InGaO3 (R3c) by DFT-PBEsol => energy of mixing from In2O3 and Ga2O3 in the R-3c structure 21.30 meV/atom